Computed values

compound & case & theory & remark & result \\
\hline
perovskite-type CaTiO₃ in which neodymium replaces 4 of the calcium atoms and aluminum replaces 4 of the titanium atoms in 8 formula units & one special quasirandom structure, stress-free, space group P1, pseudo-cubic axes ordered a ≤ b ≤ c & LDA & the same calculation in r2SCAN+rVV10 missed its lab check; the perovskite cell's tilts and polarity may come from its cation order; the cell is polar, so this may be a frozen ferroelectric's response & soft-mode frequency (E ∥ a) 187 cm-1; soft-mode frequency along the b axis 156 cm-1; frequency of the c-polarised soft phonon 172 cm-1; soft-mode dielectric strength normalised to the sum over all polar phonons (E ∥ a) 0.10; ratio of the soft-mode dielectric strength to the ionic permittivity along b 0.12; proportion of the ionic dielectric response along c arising from the soft phonon 0.12 \\
perovskite-type SrZrO₃ in which niobium replaces 1 of the zirconium atoms and nitrogen replaces 1 of the oxygen atoms in 8 formula units & lowest-energy config. found, stress = 0, SG P1, pseudocubic a ≤ b ≤ c & GGA-PBEsol & the same calculation in r2SCAN+rVV10 missed its lab check; the cell is polar, so this may be a frozen ferroelectric's response & soft-mode frequency (E ∥ a) 113 cm-1; soft-mode frequency along the b axis 193 cm-1; frequency of the c-polarised soft phonon 206 cm-1; soft-mode dielectric strength normalised to the sum over all polar phonons (E ∥ a) 0.18; ratio of the soft-mode dielectric strength to the ionic permittivity along b 0.14; proportion of the ionic dielectric response along c arising from the soft phonon 0.11 \\
perovskite (SrTiO₃)_8 containing 1 substitutional C at Ti positions & zero-stress geometry, space group P1, pseudocubic axes labelled so that a ≤ b ≤ c & LDA & the same calculation in r2SCAN+rVV10 missed its lab check; the cell is polar, so this may be a frozen ferroelectric's response; omits the quantum motion that keeps real SrTiO3 non-polar & soft-mode frequency (E ∥ a) 100 cm-1; soft-mode dielectric strength normalised to the sum over all polar phonons (E ∥ a) 0.10 \\
perovskite SrTiO3 with 1 Na for Sr and 1 Ta for Ti in 8 formula units & one quasi-random cell, stress-free, space group Cm, pseudocubic axes a ≤ b ≤ c & r2SCAN+rVV10 & this method missed its lab check; the cell is polar, so this may be a frozen ferroelectric's response; omits the quantum motion that keeps real SrTiO3 non-polar & soft-mode frequency (E ∥ a) 134 cm-1; soft-mode frequency along the b axis 106 cm-1; frequency of the c-polarised soft phonon 106 cm-1; soft-mode dielectric strength normalised to the sum over all polar phonons (E ∥ a) 0.10; ratio of the soft-mode dielectric strength to the ionic permittivity along b 0.14; proportion of the ionic dielectric response along c arising from the soft phonon 0.14 \\